Simulation summary

Formula, Symmetry, System, Functional, Work function [eV]
CaBe2Ge2-type PrNi2As2(111), -, nonmagnetic calculation, r2SCAN, 4.10
Sc5As2Se4(131), C2/m, -, r²SCAN+rVV10, 3.85
Ag2SbSe3(110), Pnma, -, r²SCAN+rVV10, 5.22
Sc8RuAg2, C2/m, (51-1) surface, r2SCAN, 3.55
AlZr3N2(10-12), P63/mmc, -, r2SCAN, 3.26
Fe3Co, P4/mmm, (311) surface, r2SCAN, 4.16
A15 Nb3Bi(310), -, -, r2SCAN, 3.84
Sc8ZrN6(01-18), R-3, -, r2SCAN, 3.35
Ba7Bi3O2(110), I4/mmm, -, r2SCAN, 2.07
Zr4Ru(110), I4/m, -, r2SCAN, 3.59
La4BiTe7(201), P-42m, -, r²SCAN+rVV10, 4.03
Hf2RuAl3, P63/mmc, (10-10) surface, r2SCAN, 3.78
MnPd3Ge2(110), Pnma, -, r2SCAN, 4.45
Na3HgBi, P21/m, (10-1) surface, r²SCAN+rVV10, 2.53
Sc2Ir6B(311), Fm-3m, -, PBEsol, 4.56
MgCu2-type SrPt2(311), -, -, r²SCAN+rVV10, 3.39
Sc5NCl8, C2/m, (100) surface, r2SCAN, 3.43
Mg4Au2In5(10-1), P2/m, -, r2SCAN, 4.29
MnCoGa(01-12), P-3m1, -, r2SCAN, 4.58
Nb4W2Mo3, P-3m1, (10-12) surface, r2SCAN, 3.89
Y2Ni3Ir(11-23), R-3m, nonmagnetic calculation, PBEsol, 3.67
SrRhBi2(103), Immm, -, r²SCAN+rVV10, 3.51
CaCo2Si2, I4/mmm, "(103) surface, no spin", r2SCAN, 3.85
Os2NbGa(110), Fm-3m, -, r2SCAN, 4.60